Computed values

Task: estimate the r²SCAN with independent particles and HSE06's gap, at long wavelengths result for copper indium aluminum oxide (Cu5In2Al3O10) in P-1 (gap: HSE06, wavelength: 589, thickness: 500).
Answer: static refractive index in the independent-particle approximation 2.12 and long-wavelength birefringence in the independent-particle approximation 0.229

Q: What does r²SCAN+rVV10 with independent particles and HSE06's gap, at long wavelengths give for vacancy-ordered double perovskite cesium hexabromostannate (gap: HSE06, wavelength: 589, thickness: 500)?
A: The static refractive index in the independent-particle approximation is 1.89 and the long-wavelength birefringence in the independent-particle approximation is 0.000.